Simulation summary

Within r²SCAN, NpO2Cl2 [Pnma] is found to have an average electron effective mass of 13.00 m_e.